DFT results

DFT-r2SCAN predicts that a (0001) film of EuHg3 (about 8 Å thick) (remark: not the ground state) has a net spin moment of 1.8 μB per atom.
DFT-r2SCAN gives a (010) thin film of Ag2Cu2TeO6 (about 9 Å thick (on the ordered crystal's own axes)) (remark: not the ground state) a net spin moment of 0.2 μB per atom.
DFT-PBEsol predicts that a (11-20) slab of AlB2-type terbium diboride (8.0 Å film) has a net spin moment of 2.0 μB per atom.
DFT-r2SCAN predicts that Ni6InAl (P4/mmm, No. 123) has a net spin moment of 0.2 μB per atom.
DFT-HSE06 gives a (001) slab of Co4InO8 (F-43m, No. 216) (12.2 Å film) a net spin moment of 0.1 μB per atom.
DFT-r2SCAN predicts that Ir6NiGa5 (Immm, No. 71) has a net spin moment of 0.1 μB per atom.
DFT-PBEsol predicts that a (001) slab of wolframite-type iron(II) molybdate (P2/c, No. 13) (4.9 Å film) has a net spin moment of 0.7 μB per atom.
DFT-r2SCAN gives a (101) slab of Hf5MnSb2 (I4/mcm, No. 140) (9.8 Å film) a net spin moment of 0.2 μB per atom.
WC gives a (110) slab of FeNi2 (I4/mmm, No. 139) (8.7 Å film) a net spin moment of 1.3 μB per atom.
HISS predicts that ScInMnSe3 (Cmcm, No. 63) (remark: not the ground state) has a net spin moment of 0.8 μB per atom.
BEEF-vdW predicts that a (010) thin film of FeCoSi (about 7 Å thick, with Hf for the outermost Co) has a net spin moment of 0.5 μB per atom.
DFT-r2SCAN predicts that a (100) thin film of iron digermanide (about 9 Å thick, with Sn for the outermost Ge) has a net spin moment of 0.7 μB per atom.
BEEF-vdW predicts that HgIrCl6 (C2, No. 5) has a net spin moment of 0.1 μB per atom.
DFT-PBEsol predicts that the (100) surface of DyNi2Ge2 (I4/mmm) (4.0 Å film) has a net spin moment of 0.9 μB per atom.
optB86b-vdW+U+SOC gives CaCu3Si2Ge2O12 (C2/m, No. 12) a net spin moment of 0.1 μB per atom.
mBEEF gives CsCrSe2 (R3m, No. 160) a net spin moment of 0.8 μB per atom.